{"formula": "Bi_Si at the Ti5Si3(10-11)/Si(001) interface", "case": "1.69×10¹⁴ per cm²", "xc": "HSE06", "remark": "another sort of site lies lower; a lone dopant may differ; an idealized interface; the same calculation in r2SCAN failed its lab check", "shift of the electron barrier (doped less clean) [eV]": 0.07}
{"formula": "Cl_i at the TiGe2(010)/Ge(001) interface", "case": "1.24×10¹⁴ per cm²", "xc": "r2SCAN", "remark": "another sort of site lies lower; the Fermi level reaches a band edge; an idealized interface; this method failed its lab check", "shift of the electron barrier (doped less clean) [eV]": -0.02}
{"formula": "S_Si at the Ti5Si3(10-11)/Si(001) interface", "case": "1.69×10¹⁴ per cm²", "xc": "r2SCAN", "remark": "another sort of site lies lower; a lone dopant may differ; an idealized interface; this method failed its lab check", "shift of the electron barrier (doped less clean) [eV]": -0.01}
{"formula": "H interstitial at the A-type CoSi2(111)/Si(111) interface", "case": "1.95×10¹⁴ per cm²", "xc": "r2SCAN", "remark": "an idealized interface; this method failed its lab check", "shift of the electron barrier (doped less clean) [eV]": 0.03}
{"formula": "Ti5Si3(0001)/Si(111) junction with Co replacing Ti at the interface", "case": "1.95×10¹⁴ per cm²", "xc": "HSE06", "remark": "another sort of site lies lower; a nearly equal site gives another shift; an idealized interface; the same calculation in r2SCAN failed its lab check", "shift of the electron barrier (doped less clean) [eV]": -0.10}
{"formula": "As_Si at the PtSi(110)/Si(111) interface", "case": "1.3×10¹⁴ per cm²", "xc": "r2SCAN", "remark": "a nearly equal site gives another shift; the Fermi level reaches a band edge; an idealized interface; this method failed its lab check", "shift of the electron barrier (doped less clean) [eV]": -0.36}
{"formula": "N in place of Si at the interface of Al(001) on Si(001)", "case": "1.69×10¹⁴ per cm²", "xc": "HSE06", "remark": "another sort of site lies lower; a lone dopant may differ; an idealized interface; the same calculation in r2SCAN failed its lab check", "shift of the electron barrier (doped less clean) [eV]": -0.27}
{"formula": "TiN(001)/In0.5Ga0.5As(001) interface with Se substituted for As", "case": "1.44×10¹⁴ per cm²", "xc": "r2SCAN", "remark": "the Fermi level reaches a band edge; an idealized interface; this method failed its lab check on Si and Ge", "shift of the electron barrier (doped less clean) [eV]": 0.19}